Computed values

Compound	Symmetry	Case	Method	Remark	Result
α-cristobalite SiO2(101) with 4.9 single silanols per nm²	-	band of the O-H stretch of weakly hydrogen-bonded OH bonded to Si (the lower in wavenumber of 2 such; 2 modes per cell) at the reacting site before the step O-H* + SiMe3Cl → O-SiMe2Cl* + CH4, 1.6 nm² cell	r2SCAN+rVV10	such values missed their lab check in r2SCAN+rVV10; rough for a hydrogen-bonded group	anharmonic wavenumber (Morse estimate) 3499 cm-1
baddeleyite-type HfO2	-	Br substituting for O (BrO), charge 0, spin 1/2, on the O site with 3 Hf at a mean 2.08 Å, about C1 symmetry, nucleus: Hf with 7 O at 2.04 to 2.28 Å, 3.05 Å from the atom with the most spin	PBEsol on HSE06 geometries	-	net spin on the atom (in its Voronoi cell) 0.158 electrons
aqueous-phase Si–N bond cleavage of Si(OSiH3)2(NH2)–NHSiH3 (silicon oxynitride cluster) involving two HF	-	3 further explicit waters, etchant at 1 mol/L, its parts already together, associative path	LC-ωPBE-D3(BJ)/SMD//B3LYP-D4	this method missed its lab check; the change with temperature is unreliable; probably overstates the barrier, as another protonated group would leave first; rough, as its top isn't a saddle; ωB97M-V's Si-N barriers are far below those from measured etch rates	log10 of the Eyring rate per bond in s⁻¹ (80 °C, 1 mol/L of preassociated etchant) 8.9
bare r-TiO2(110) (r = rutile)	-	ligand transfer O* + BF3 → O-BF2* + F*, which hands F to a top Ti atom (originally bonded to 5 O), 1.15 nm² cell	ωB97M-V//r2SCAN+rVV10	not checked against measurements; sensitive to the slab's thickness	adsorption energy before reaction (negative if bound) -1.05 eV; reaction energy (from the separated reactants to the product) -1.58 eV; reaction energy (from the separated reactants to the product, at the best site found) -1.63 eV
a-InGaZnO (In:Ga:Zn = 3:2:1)	-	In atom (with a share of the trapped electrons; neighbours O at 2.15, 2.21, 2.28 and 2.58 Å; nearest metal In at 2.79 Å; 4.69 Å from the defect) at interstitial H (charge -1; as a hydroxyl; nearest metals Ga at 2.4 Å, In at 2.8 Å, In at 3.0 Å, In at 3.2 Å and Ga at 3.2 Å)	HSE06 ΔSCF on r2SCAN geometries	not checked against measurements; a learned potential made the glass; it may ionize in a larger cell; metals trap two of the electrons, and in HSE06 such forms are almost never as stable as charge +1; includes a lasting rearrangement of the glass; without the cell's charged background, about 0.2 eV higher per unit of positive charge	core-level In 3d binding-energy shift (relative to its element's mean in the defect-free film) -0.10 eV
Nb substituted for one Ti atom 2.2 Å below the TiN(100) surface	-	-	BEEF-vdW on rescaled rev-vdW-DF2 geometries	the same calculation in rev-vdW-DF2 missed its lab check on pure metals; run without spin, though it may be magnetic	substitution energy (Nb taken from solid Nb, Ti returned to solid Ti) 1.48 eV
GaN	-	In substituting for Ga adjacent to Zn substituting for Ga (InGa–ZnGa), charge 0, spin 1/2, about Cs symmetry, nucleus: Ga with 4 N at 1.94 to 1.96 Å, 1.94 Å from the atom with the most spin	HSE06	-	quadrupole coupling eQVzz/h of ⁶⁹Ga 9.39 MHz; field-gradient asymmetry η 0.30; net spin on the atom (in its Voronoi cell) -0.007 electrons; net s spin on the atom (in its PAW sphere) -0.004 electrons; net p spin on the atom (in its PAW sphere) -0.008 electrons; net d spin on the atom (in its PAW sphere) 0.005 electrons
short-circuited CoAl/PbZr0.5Ti0.5O3/CoAl (001) heterostructure with Co-terminated CoAl and with PbZr0.5Ti0.5O3 in the tetragonal P4mm phase	-	17 cation planes thick, ending in PbO, ordered alloy, CsCl-type CoAl strained to fit the film, abrupt single-domain model	r2SCAN+rVV10	not checked against measurements; sensitive to spin	out-of-plane electric field in the film (negative if it opposes the polarization) -2.1 MV/cm
dissociation of adsorbed CH3CH2I into adsorbed C2H5 and I on CO-precovered Rh(111) (9.9 CO per nm²)	-	1.01 nm² cell	harmonic transition-state theory on rev-vdW-DF2	this method missed its lab check on clean surfaces' barriers	log10 of the forward rate constant in s⁻¹ (200 °C) 3.5; log10 of the forward rate constant in s⁻¹ (300 °C) 5.0; log10 of the forward rate constant in s⁻¹ (400 °C) 6.2; log10 of the backward rate constant in s⁻¹ (300 °C, per site at unit coverages) 4.8
AlN(10-10) slab with each top Al terminated by a single NH2 and each top N by a single H	-	Al atom (bonded to 2 C and Cl, and to N of the surface) of intact adsorbed AlMe2Cl, coverage 1.08 per nm²	r2SCAN ΔSCF on r2SCAN+rVV10 geometries	its lab check passed, but had no case like this	core-level Al 2p3/2 binding-energy shift (relative to the substrate's own line) -0.09 eV; initial-state part of the Al 2p3/2 shift (relative to the substrate's own line) -0.61 eV; final-state (screening) part of the Al 2p3/2 shift (relative to the substrate's own line) 0.52 eV
dangling bond on a silicon atom with two Si and one O nearest neighbors, in the vicinity of the SiO2/Si(001) interface	-	1.2 Å into the Si from interface 1, total charge +1, reaction: Si-H + H on an anion → bare Si + H2	HSE06 + transition-state theory with a kT/h prefactor	one path at one site in one model; the reactants have a lower arrangement; this method missed its lab check	log10 of the zero-point-corrected forward rate per second (at 125 °C) 3.6; log10 of the zero-point-corrected forward rate per second (at 400 °C) 7.7
interstitial O near the interface of Hf0.5Zr0.5O2/SiO2 on Si(001)	-	0.6 Å into the Si from interface 1, the upper (001) face of Si against SiO2, bonded to 2 Si at charge 0, bonded to 2 Si at charge -2	r²SCAN	one site in one model; its rebonding leaves an atom further out short of a bond; the defect moves or rebonds away from this site; not converged with the cell's size; its depth differs with its charge; the same calculation in HSE06 missed its lab check	effective correlation energy U (charge -1) -0.62 eV
amorphous Ga-Zn mixed oxide with a molar Ga-to-Zn ratio of 1:2	-	O atom (bonded to 4 Zn; 3.02 Å from the defect) at interstitial H (charge -1; as H on metal; nearest metals Ga at 1.6 Å, Zn at 1.7 Å, Zn at 2.8 Å, Ga at 3.1 Å and Zn at 3.4 Å)	r²SCAN	not checked against measurements; a learned potential made the glass; usually not the lowest form at this charge; includes a lasting rearrangement of the glass; without the cell's charged background, about 0.2 eV higher per unit of positive charge; with the core hole its sign may differ	initial-state O 1s binding-energy shift (relative to its element's mean in the defect-free film) -0.32 eV; initial-state O 1s binding-energy shift (relative to the same atom without the defect) -0.12 eV
clean Ru(0001) single-crystal surface	-	ordered monolayer of the phosphonic acid C10H6F17O3P (R-PO(OH)2 → RPO3H* + ½ H2, R = 1H,1H,2H,2H-perfluorodecyl), 2.65 molecules per nm², 1 per cell	r2SCAN+rVV10 on rev-vdW-DF2 geometries	this kind of calculation missed its lab check; such changes were mostly too negative	change in work function on coating -1.40 eV
Si	-	substitutional N dopant adjacent to a substitutional Se dopant (NSi–SeSi), charge 0, spin 1/2, about C3v symmetry, nucleus: Si with 1 N at 1.83 Å and 3 Si at 2.36 to 2.43 Å, 4.62 Å from the atom with the most spin, mean of 3 alike	PBEsol on HSE06 geometries	the cell is far too small for this state; sensitive to the k-mesh	net spin on the atom (in its Voronoi cell) 0.019 electrons
MgZnO2	Pmc21	Bi on Zn's site, an ordered alloy	r²SCAN	-	distance from the Bi atom to its nearest neighbour, O (charge +3) 2.03 Å; displacement of the Bi atom from the lattice site (charge +3) 0.27 Å; distance from the Bi atom to its nearest neighbour, O (charge +2) 2.12 Å; displacement of the Bi atom from the lattice site (charge +2) 0.08 Å
amorphous Ga2O3	-	Ga atom (bonded to 4 O; to 5 O without the defect; 3.47 Å from the defect) at an O vacancy (charge 0; the missing O was bonded to 3 Ga; nearest metals Ga at 1.6 Å, Ga at 1.7 Å, Ga at 1.8 Å, Ga at 3.2 Å and Ga at 3.4 Å)	r²SCAN	not checked against measurements; a learned potential made the glass; with the core hole its sign may differ	initial-state Ga 1s binding-energy shift (relative to its element's mean in the defect-free film) 0.37 eV; initial-state Ga 1s binding-energy shift (relative to the same atom without the defect) 0.13 eV
H interstitial in amorphous In-Ga-O (In:Ga = 1:1)	-	180-atom sample no. 8, Fermi level at the conduction band minimum, against ½H2	HISS	a learned potential made the glass; not checked against measurements	formation energy at the most stable site (charge -1, counting only the hydride at -1) 0.70 eV
lone Ni adatom on an octahedrally coordinated (1T) PtSe2 monolayer	-	unreacted with the surface	r2SCAN+rVV10	this method missed its lab check	binding energy against the free atom (positive if bound) 2.71 eV
amorphous In-Ga mixed oxide with a molar In-to-Ga ratio of 2:1	-	In atom (bonded to 6 O; 3.99 Å from the defect) at interstitial H (charge -1; as H on metal; nearest metals In at 1.8 Å, In at 1.9 Å, In at 2.9 Å, In at 3.0 Å and Ga at 3.7 Å)	r²SCAN	not checked against measurements; a learned potential made the glass; usually not the lowest form at this charge; without the cell's charged background, about 0.2 eV higher per unit of positive charge; with the core hole its sign may differ	initial-state In 1s binding-energy shift (relative to its element's mean in the defect-free film) -0.10 eV; initial-state In 1s binding-energy shift (relative to the same atom without the defect) -0.34 eV
SiO2/GaN(1-100) stack	-	Ga atom (bonded to 1 O at 1.87 Å and 3 N at 1.92 to 2.07 Å; 2.7 Å from the defect's centre; 1.6 Å into the GaN from the interface) at an N vacancy with added 2 H (charge +1; 0.3 Å into the amorphous SiO2 from the interface) in a stack	r2SCAN ΔSCF on HSE06 geometries	atoms' shifts narrowly missed their lab check; one small model of the interface; atoms move off their sites; a lower structure may be missing	core-level Ga 2p binding-energy shift (relative to the same atom without the defect) 0.21 eV
a-InGaZnO (In:Ga:Zn = 1:4:1)	-	In atom (bonded to 5 O; 3.48 Å from the defect) at interstitial H (charge -1; as a hydroxyl; nearest metals Zn at 2.3 Å, Ga at 2.3 Å, In at 2.5 Å, Ga at 2.8 Å and Ga at 3.0 Å)	HSE06 on r2SCAN geometries	such values missed their lab check, which had only other elements; a learned potential made the glass; metals trap two of the electrons, and in HSE06 such forms are almost never as stable as charge +1; the sign means little, as η is near 1	quadrupole coupling C_Q of ¹¹⁵In -130 MHz
bare W(110)	-	reaction CCTBA → CO* + C11H10Co2O5* (dissociative adsorption), 1.13 nm² cell	rev-vdW-DF2//r2SCAN+rVV10	not checked against measurements	reaction energy (from the separated reactants to the product) -5.25 eV; reaction energy (from the separated reactants to the product, at the best site found) -7.90 eV
single H trapped at an O vacancy in amorphous In–Sc–O with an In:Sc cation ratio of 5:1	-	charge +1, with H bonded to In at 1.95 Å, In at 2.20 Å, Sc at 2.28 Å, and 2.55 Å from the nearest O	r²SCAN	a learned potential made the glass; this method's wavenumbers just missed their lab check	highest harmonic wavenumber of H 1189 cm-1; Bader charge of H -0.56 e